DFT results

* Cs2CdS2 (space group Ibam): HSE06 calculated smallest direct gap 3.341 eV
* Ga3AlP2Sb2 (space group Cmm2), +4.5% uniaxial strain along [001]: GW (G0W0 from HSE06) calculated smallest direct gap 0.988 eV
* HgCd₃S₂Te₂ (space group R3m): HSE06 calculated smallest direct gap 0.490 eV, hole mass (harmonic mean over directions) 0.191 m_e
* Ag2ZnSiO4 (space group Pc): revPBE0 calculated smallest direct gap 3.094 eV
* MgCaCs₂As₂ (space group P-4m2): HSE06 calculated smallest direct gap 1.965 eV, shear modulus (Hill average) 13.58 GPa, Young's modulus (Hill average) 33.48 GPa, elastic constant C11 49.28 GPa, elastic constant C12 11.64 GPa, elastic constant C13 12.28 GPa
* B3 BeSe, under biaxial strain of +2.4% in the (111) plane, other dimensions fixed: HSE06 calculated smallest direct gap 4.988 eV, energy relative to the unstrained cell 11.84 meV/atom, mean in-plane stress, positive in tension 4.493 GPa; vs observed: unstrained BeSe (zincblende, F-43m): smallest direct gap = 5.5 eV (direct gap at zone centre)
* BaMgO2 (space group P4/nmm): LDA calculated smallest direct gap 2.916 eV
* GeS₂ (space group I-42d): HSE06 calculated smallest direct gap 3.881 eV
* ordered BaS₀.₅Se₀.₅ (space group P4/mmm): optB88-vdW calculated smallest direct gap 2.171 eV
* WBi₂O₆ (space group Aea2), -1.5% uniaxial strain parallel to [010]: r2SCAN (remark: doubtful: two programs disagree under PBEsol) calculated smallest direct gap 2.505 eV
* Zr₃S₄Se₂ (space group C2/m): rev-vdW-DF2 calculated smallest direct gap 0.460 eV
* BeHg3S2Se2 (space group Fmm2), +2% biaxial strain in the (001) plane: HSE06 calculated smallest direct gap 1.059 eV, energy relative to the unstrained cell 3.781 meV/atom, mean in-plane stress, positive in tension 1.245 GPa